crystal	space group	system	functional	remark	result
Li2Pd4ZnSn	R-3m	-	SCAN	-	N(E) within ~0.4 eV of E<sub>F</sub> 0.351 states/eV per atom
Li	Im-3m	-	LDA (VWN)	-	N(E) within ~0.4 eV of E<sub>F</sub> 0.498 states/eV per atom
Nb4Se7Te	P3m1	Sb substituting for Nb (site 4 of 4), 1 in 12	GFN1-xTB (tight binding)	-	N(E) within ~0.4 eV of E<sub>F</sub> 1.035 states/eV per atom
MoSiC<sub>2</sub>	P6<sub>3</sub>mc	point defect Ta<sub>Mo</sub>, doped with 12.5% tantalum	r2SCAN	doubtful: the average over energy may be far from the value at the Fermi level itself, and can even change the other way	N(E) within ~0.4 eV of E<sub>F</sub> 0.392 states/eV per atom
Al5N2P2As	R3m	neutral Cu interstitial, 30-atom cell	r2SCAN	-	N(E) within ~0.4 eV of E<sub>F</sub> 0.121 states/eV per atom
TiMoN2	P3m1	neutral N vacancy (site 2 of 4), 32-atom cell	LDA	-	N(E) within ~0.4 eV of E<sub>F</sub> 0.576 states/eV per atom
1T-TiSe2	P-3m1	P substituting for Se, 5.56% P	LDA	-	N(E) within ~0.4 eV of E<sub>F</sub> 0.304 states/eV per atom
Ga<sub>2</sub>NP	P3m1	point defect Si<sub>Ga</sub> (next to 1 N), doped with 5.56% silicon	PBE	-	N(E) within ~0.4 eV of E<sub>F</sub> 0.057 states/eV per atom
HfN	Fm-3m	-	LDA	-	N(E) within ~0.4 eV of E<sub>F</sub> 0.279 states/eV per atom
NbAs2	I4/mmm	Ti substituting for Nb, 20% Ti	LDA	-	N(E) within ~0.4 eV of E<sub>F</sub> 0.506 states/eV per atom
Bi<sub>2</sub>Te	P-3m1	-	PBE	doubtful	N(E) within ~0.4 eV of E<sub>F</sub> 0.525 states/eV per atom
PtNiSi2	Pmn21	Fe substituting for Pt, 25% Fe	PW91	-	N(E) within ~0.4 eV of E<sub>F</sub> 0.311 states/eV per atom
C14 HfAl2	P63/mmc	Sc substituting for Hf, 1 in 12	SCAN	-	N(E) within ~0.4 eV of E<sub>F</sub> 0.342 states/eV per atom
Ag	Fm-3m	-	PBE+D3(BJ)	-	N(E) within ~0.4 eV of E<sub>F</sub> 0.279 states/eV per atom
RuNiAl<sub>6</sub>	P-6m2	point defect Ag<sub>Ru</sub>, 1 of 4 replaced	LAK	-	N(E) within ~0.4 eV of E<sub>F</sub> 0.303 states/eV per atom
ordered Sn<sub>0.5</sub>Ge<sub>0.25</sub>Si<sub>0.25</sub>	P3m1	point defect P<sub>Si</sub> (next to 4 Sn), 1 of 8 replaced	PBEsol	-	N(E) within ~0.4 eV of E<sub>F</sub> 0.216 states/eV per atom
Hf2S2SeTe	P3m1	neutral Se vacancy, 24-atom cell	rVV10	doubtful	N(E) within ~0.4 eV of E<sub>F</sub> 0.396 states/eV per atom
ScAl	R-3m	point defect Sc<sub>Al</sub> (q = 0), 32-atom supercell at +4.5% (111) epitaxial strain	PBE	-	N(E) within ~0.4 eV of E<sub>F</sub> 0.706 states/eV per atom
W<sub>2</sub>MoReS<sub>8</sub>	Pmm2	point defect Mo<sub>i</sub> (q = 0), 24-atom host supercell	r2SCAN	-	N(E) within ~0.4 eV of E<sub>F</sub> 0.295 states/eV per atom
Pt<sub>2</sub>Si	I4/mmm	point defect Pd<sub>Pt</sub>, 1 of 16 replaced	PBEsol	-	N(E) within ~0.4 eV of E<sub>F</sub> 0.275 states/eV per atom
1T-NbS2	P-3m1	N substituting for S, under +1% of biaxial strain in the (0001) plane, 1 in 18	PBE+D3(BJ)	-	N(E) within ~0.4 eV of E<sub>F</sub> 0.493 states/eV per atom
W<sub>2</sub>MoGe<sub>2</sub>Si<sub>4</sub>	Fmm2	-	vdW-DF-cx	-	N(E) within ~0.4 eV of E<sub>F</sub> 0.163 states/eV per atom
LaAu<sub>2</sub>	Imma	point defect Vac<sub>Au</sub> (q = 0), 24-atom host supercell	revPBE	-	N(E) within ~0.4 eV of E<sub>F</sub> 0.738 states/eV per atom
LaCrSb3	Pbcm	V substituting for Cr, 12.5% V	PBE	-	N(E) within ~0.4 eV of E<sub>F</sub> 0.568 states/eV per atom; near-E<sub>F</sub> spin polarization 19.33 %; total spin magnetic moment of the cell 18.09 μ_B; largest single-site spin moment (m<sub>max</sub>) 2.606 μ_B
TaPtS<sub>2</sub>Se<sub>2</sub>	P-3m1	point defect Vac<sub>S</sub> (q = 0), 24-atom host supercell	PBE	-	N(E) within ~0.4 eV of E<sub>F</sub> 0.403 states/eV per atom
TiNbN2	P-6m2	-	LDA	-	N(E) within ~0.4 eV of E<sub>F</sub> 0.449 states/eV per atom
Hf3ZrN4	Pm-3m	-	PBEsol	-	N(E) within ~0.4 eV of E<sub>F</sub> 0.309 states/eV per atom; Voigt–Reuss–Hill shear modulus 167.2 GPa; Young's modulus E in the Hill approximation 420.2 GPa; ω<sub>max</sub>(Γ) of the simulation cell 534.0 1/cm; energy of mixing ΔE<sub>mix</sub> (reference states: ZrN and HfN, both in space group Fm-3m) 2.161 meV atom⁻¹; Poisson's ratio ν<sub>H</sub> in the Hill approximation 0.256
LiFeP	P4/nmm	-	PBE	-	N(E) within ~0.4 eV of E<sub>F</sub> 0.504 states/eV per atom
Hf<sub>2</sub>ZrC<sub>3</sub>	P-3m1	point defect Cl<sub>C</sub> (next to 3 Hf and 3 Zr), 1 of 12 replaced	PBE	-	N(E) within ~0.4 eV of E<sub>F</sub> 0.183 states/eV per atom
PtPd<sub>2</sub>NiGe<sub>4</sub>	Pm	point defect As<sub>Ge</sub> (next to 2 Ni, 3 Pd and 1 Pt), doped with 12.5% arsenic	vdW-DF	-	N(E) within ~0.4 eV of E<sub>F</sub> 0.352 states/eV per atom
Hf<sub>3</sub>S<sub>3</sub>Te<sub>2</sub>Se	C2/m	-	PBE+D3(BJ)	-	N(E) within ~0.4 eV of E<sub>F</sub> 0.226 states/eV per atom; energy of mixing ΔE<sub>mix</sub> (reference states: HfSSe and HfSTe, both in space group P-3m1) 5.730 meV atom⁻¹
Ti<sub>2</sub>CN	P4/mmm	point defect Vac<sub>Ti</sub> (q = 0) (next to 2 C and 4 N), 32-atom host supercell	PBEsol	-	N(E) within ~0.4 eV of E<sub>F</sub> 0.247 states/eV per atom